{"formula": "Zn2SbBr", "sg": "P3m1", "xc": "PBE+D3(BJ)", "remark": "without LO-TO splitting", "highest Γ-point phonon frequency [cm^-1]": 224}
{"formula": "SiGeO4", "sg": "F-43m", "xc": "LAK", "formation energy from the elements [eV atom⁻¹]": -2.33}